formula, symmetry, theory, largest lasting moment of a d shell in the paramagnet [μB], largest instantaneous moment of a d shell [μB], mass enhancement of the quasiparticles
SrLaRu2Ge2, P4mm, PBEsol+DMFT, 0.084, 1.459, 1.058